Calculated properties

- AgCuS [Cmcm], -3.6% isotropic strain within the (010) plane: DFT (PBE) E_strained − E_unstrained 12.04 meV atom⁻¹, average in-plane normal stress (+ tensile, − compressive) -2.749 GPa
- alpha-cristobalite SiO2 [P41212], -2% uniaxial strain along [001]: DFT (PBEsol) E_strained − E_unstrained 1.230 meV atom⁻¹, uniaxial stress (tension positive) -0.794 GPa
- ZrGeO4 [R-3m], +1.2% shear strain between [1-100] and [0001]: rigid-ion Morse (force field) E_strained − E_unstrained 0.155 meV atom⁻¹, shear stress 0.156 GPa
- hexagonal diamond Si, +2.4% isotropic strain within the (0001) plane: DFT (PBEsol) E_strained − E_unstrained 15.41 meV atom⁻¹, average in-plane normal stress (+ tensile, − compressive) 5.002 GPa
- TiSiO4 [Cmmm], +1.5% biaxial strain in the (001) plane, other dimensions held: rigid-ion Morse (force field) E_strained − E_unstrained 7.260 meV atom⁻¹, average in-plane normal stress (+ tensile, − compressive) 7.880 GPa
- Co5Pd [P-3m1], uniaxial [1-100] strain of -0.8%: MACE-MPA-0 (machine-learned potential) E_strained − E_unstrained 0.549 meV atom⁻¹, uniaxial stress (tension positive) -1.849 GPa
- MgCd3S4 [Amm2], -3% uniaxial strain along [001]: PET-OMat-S (machine-learned potential) E_strained − E_unstrained 1.942 meV atom⁻¹, uniaxial stress (tension positive) -0.780 GPa
- ZrTa3Si2 [Pmc21], +1.5% isotropic strain within the (001) plane: PET-MAD-S 1.6 (machine-learned potential) E_strained − E_unstrained 7.038 meV atom⁻¹, average in-plane normal stress (+ tensile, − compressive) 4.327 GPa
- CoNi3 [R-3m], +3% isotropic strain within the (0001) plane: EAM (force field) E_strained − E_unstrained 16.89 meV atom⁻¹, average in-plane normal stress (+ tensile, − compressive) 8.149 GPa
- Al3P2As [P3m1], -1.6% isotropic strain within the (0001) plane: PW91 E_strained − E_unstrained 6.207 meV atom⁻¹, average in-plane normal stress (+ tensile, − compressive) -2.924 GPa
- Ca2AgSn [Amm2], -1.2% isotropic strain within the (100) plane: DFT (PBEsol) E_strained − E_unstrained 2.202 meV atom⁻¹, average in-plane normal stress (+ tensile, − compressive) -0.889 GPa
- B-alpha CsSnI3, uniaxial [001] strain of -1.6%: PW91 E_strained − E_unstrained 1.541 meV atom⁻¹, uniaxial stress (tension positive) -0.627 GPa
- Ru3NiSi4 [Pm], -1.2% isotropic strain within the (100) plane: PET-OMat-S (machine-learned potential) E_strained − E_unstrained 3.862 meV atom⁻¹, average in-plane normal stress (+ tensile, − compressive) -3.910 GPa
- hexagonal close-packed Pt, +3% isotropic strain within the (0001) plane: EAM (force field) E_strained − E_unstrained 20.39 meV atom⁻¹, average in-plane normal stress (+ tensile, − compressive) 7.147 GPa
- ReMoO6 [P4/nmm], -4.5% isotropic strain within the (001) plane: DFT (r2SCAN) (remark: doubtful) E_strained − E_unstrained 62.85 meV atom⁻¹
- Zn2Sn3O8 [P63mc], -2% isotropic strain within the (0001) plane: SevenNet-0 (machine-learned potential) E_strained − E_unstrained 9.108 meV atom⁻¹, average in-plane normal stress (+ tensile, − compressive) -5.814 GPa